With r2SCAN, we obtain for Hf5Ru6Al [Immm] a ⟨ε_2^inter⟩ (800–2500 nm) of 18.

Calculations on B2Nb2Ru5Sb [No. 127] with r2SCAN yield a ⟨ε_2^inter⟩ (800–2500 nm) of 18.

Calculations on PtYZr [No. 62] with r2SCAN yield a ⟨ε_2^inter⟩ (800–2500 nm) of 27.

With r2SCAN, we obtain for PtRh [No. 141] a ⟨ε_2^inter⟩ (800–2500 nm) of 68.